First-principles data

Compound  Space group  Case  Theory  Remark  Result
Al4Au8Ca  C2/m  -  r²SCAN  -  lattice constant a 10.64 Å; lattice constant b 9.077 Å; lattice constant c 5.573 Å
HgIn4Se3(110) surface  Pmn21  12.0 Å slab  DFT-LDA  doubtful: it includes the strain energy of another functional's geometry  surface energy 0.46 J/m2
CoMn5(100) surface  Cmmm  5.2 Å slab  GGA-PBEsol  doubtful  work function 4.63 eV
ZrMnGe  Pnma  -  PBEsol+SOC  -  density of states within about 0.4 eV of the Fermi level 0.824 states/eV per atom; largest spin moment on one atom 1.954 μB; largest orbital moment on one atom, in size 0.024 μB
SnCu2Cl6  -  substitutional Au impurity at the Cu site (Au_Cu) in a sheet, 1 in every 8 substituted  MS-B86bl  -  electron affinity 4.84 eV
Ga4HgAs4S  R3m  -  AM05  -  hole mass (harmonic mean over directions) 0.065 m_e
ZnCd7Se5Te3  Pm  substitutional As impurity at the Se site (As_Se) (site 2 of 5), 1 in every 10 substituted  r²SCAN  doubtful  theoretical widest gap near the Fermi level 0.599 eV
Tl3NaBr4  Cmmm  -  MACE-MPA-0 (machine-learned potential)  -  shear modulus (Hill average) 5.96 GPa; Young's modulus (Hill average) 16.15 GPa; Poisson's ratio (Hill average) 0.355